formula  space group  case  functional  remark  theoretical band gap [eV]  experiment
NiPtO4  P-3m1  4 + 4 superlattice  HSE  -  1.3  -
SrAuSi  P6̄m2, hexagonal  -  r²SCAN  -  0.0  -
CoNi₃Se₂S₂  P4̄2m, tetragonal  superlattice, 2/2 stacking  rVV10  -  0.0  -
Y2SnGe  Amm2  1 + 1 superlattice  HSE  -  0.0  -
ramsdellite TiO₂  -  -  DD-r²SCANH  -  4.4  TiO2 (anatase, I41/amd): band gap = 3.2 eV
GaTeSiAs  -  sheet  HSE12  -  2.2  -
HgAsP  Pbcm  2 + 2 superlattice  HSE03  -  0.0  -
CaSn2S3  P-3m1  -  DD-r²SCANH  -  1.0  -
IrCo4Ni  C2  -  PBEsol+DMFT  -  0.0  -
Zn₂SnGeAs₄  I4̄, tetragonal  superlattice, 1/1 stacking  HSE12  doubtful: a label or description may not fit the structure that was computed  1.1  -
FeIr₂Co  P4/mmm, tetragonal  -  HSE  -  0.0  -
LaCuAuGaGe  P4̄m2, tetragonal  superlattice, 2/2 stacking  HSE  -  0.0  -
Co₂HfSiGe  P4/mmm, tetragonal  superlattice, 2/2 stacking  GGA-PBEsol  -  0.0  -
Ni₂AgPb  I4/mmm, tetragonal  -  GGA-PBEsol  -  0.0  -
HgZn2SeTe2  C222  -  vdW-DF3-opt1  -  0.0  -
ZnHg2SSe2  Cmc21  -  HSE  -  0.8  -
ScHf₂As  Cmcm, orthorhombic  -  r²SCAN  -  0.0  -
HfMoTa₂O₈  P2/m, monoclinic  superlattice, 1/1 stacking  r²SCAN+D3(BJ)  -  0.4  -
full-Heusler Fe2TiGe  Fm-3m  -  WC  doubtful: the gap is so narrow that the bands may be crossed or inverted  0.1  -
KNbO₃  P4mm, tetragonal  -  DD-RSH-CAM  -  3.8  -
LiAuS  Cmcm, orthorhombic  -  rSCAN  -  1.5  -
La₂AuZnSi₂  P6̄m2, hexagonal  -  r²SCAN  -  0.0  -
BaSrOTe  P4/nmm, tetragonal  superlattice, 1/1 stacking  GAM  -  1.8  -
Mg₃ZnSe₂Te₂  Pmm2, orthorhombic  -  HSE  -  2.5  -
Ti₄WRu₃  P4/mmm, tetragonal  -  HISS+SOC  -  0.0  -
In₃Ga₃P₄As₂  C222, orthorhombic  superlattice, 2/2 stacking  r²SCAN0  -  2.2  -
MoAsP  Pmc2₁, orthorhombic  superlattice, 1/1 stacking  r²SCAN+D3(BJ)  -  0.0  -
HoCsSe₂  R3̄m, rhombohedral  -  TASK  -  0.0  -
Ta₂CSeTe  -  isolated sheet, 2L, parallel, top-layer Te over bottom-layer C  HSE06+D3(BJ)  -  0.0  -
TiWMn  I4mm  -  SCAN  -  0.0  -
V₂Rh  C2/m, monoclinic  -  r²SCAN+SOC  -  0.0  -
CoFeAl₄  P4/mmm, tetragonal  -  PBEsol+DMFT  -  0.0  -